Simulation summary

[AM05] Pt3Se4Te2, sheet (remark: doubtful): work function = 4.73 eV